Simulation summary

## reaction Ru(PhEt)(chd)* → Ru(cyclo[CH2CHCHCHCHCH])(PhEt)* + H* on Ru(10-15) precovered with 5.9 CO per nm², 1.69 nm² cell, PhEt: ethylbenzene, chd: 1,3-cyclohexadiene
harmonic transition-state theory on rev-vdW-DF2 results
remark: this method missed its lab check on clean surfaces' barriers; may be too fast, as any rise to the separated fragments isn't counted
common logarithm of the reaction probability per surface collision from the gas phase at 300 °C, layer blocking not included: 0.0